First-principles data

RPBE//rev-vdW-DF2 gives the reaction Ru(cymene)(chd)(g) + 16 (CH3)2NNH2(g) → Ru(s) + 16 CH3NCH2(g) + 16 HCN(g) + 27 H2(g) (chd: 1,3-cyclohexadiene, cymene: p-cymene) (remark: this method missed its lab check, putting depositions too far uphill) an electronic reaction energy ΔEr of 23.37 eV, a reaction free energy at 200 °C with each gas at 1 bar of -13.85 eV, a reaction free energy at 300 °C with each gas at 1 bar of -19.96 eV and a reaction free energy at 400 °C with each gas at 1 bar of -26.16 eV.
rev-vdW-DF2 gives the reaction 2 MoOF4(g) + B2H6(g) → Mo(s) + MoO2F2(g) + 2 BF3(g) + 3 H2(g) (remark: this method missed its lab check, putting depositions too far uphill) an electronic reaction energy ΔEr of -4.18 eV, a reaction free energy at 200 °C with each gas at 1 bar of -6.21 eV, a reaction free energy at 300 °C with each gas at 1 bar of -6.57 eV and a reaction free energy at 400 °C with each gas at 1 bar of -6.93 eV.